Computed values

We ran ωB97M-V/SMD//B3LYP-D4 on the first saddle point on the reaction path for In–Sb bond rupture by HBr in water-solvated In(OH)2(H2O)-SbH2 (cluster model for InSb) (3 further explicit waters, etchant at 1 mol/L, its parts already together, direct path with no adduct; at this point: H transfer) and found that its bond order (Wiberg) of the In–Sb linkage to the departing fragment is 0.87, its central In atomic charge (IAO) is 1.33 e and its IAO charge on the leaving Sb is 0.40 e.

When the second transition state in the aqueous oxidation of the In-Sb bond of InCl2(H2O)-SbH2 (a cluster model of InSb) by H2O2 (3 further explicit waters, etchant at 1 mol/L, multistep oxidation; at this point: 2 H transfers) is calculated with ωB97M-V/SMD//B3LYP-D4, the bond order (Wiberg) of the In–Sb linkage to the departing fragment is 0.67, the central In atomic charge (IAO) is 1.11 e and the IAO charge on the leaving Sb is 1.05 e.